First-principles data

compound, symmetry, functional, result
K2NaSb, P63/mmc, PBE, V/N 38.5 Å^3/atom
Te2SO7, Pmn21, DD-r2SCANH with spin-orbit coupling, calculated electronic band gap 5.91 eV
CrCl2F, Immm, r2SCAN+U, V/N 19.9 Å^3/atom
CuTeSeCl, P21/c, r2SCAN+rVV10, ρ_calc 5.08 g/cm3; E_compound − E_competing phases -23 meV per atom; atomization energy per atom 3.06 eV per atom